ordered Mg0.25Zn0.75Se (P-43m, #215), Nb atom occupying a Mg lattice site (Nb_Mg), atomically ordered alloy
functional: DD-RSH-CAM
nearest-neighbor Nb-Se distance (charge state +3): 2.41 Å
magnitude of the Nb displacement from its lattice site for defect charge +3: 0.02 Å
nearest-neighbor Nb-Se distance (charge state +2): 2.46 Å
magnitude of the Nb displacement from its lattice site for defect charge +2: 0.01 Å
nearest-neighbor Nb-Se distance (charge state 0): 2.58 Å
magnitude of the Nb displacement from its lattice site for defect charge 0: 0.23 Å